DFT results

B20 ruthenium monosilicide | GGA-PBE (remark: doubtful) | bulk modulus B 208 GPa